Calculated properties

crystal & symmetry & system & functional & cleavage energy [J/m2] \\
\hline
tungsten sulfide WS₂ & P6₃/mmc, #194 & nanosheet, 3 layers thick & PBE+D3(BJ) & 0.6 \\